[revPBE0] LiIrSe2 [R-3m], +1.5% biaxial strain in the (11-20) plane: calculated band gap = 2.44 eV
[MACE-MPA-0 (machine-learned potential)] tetragonal Ti-Pt-Au compound TiPtAu [I4mm]: bulk modulus = 177 GPa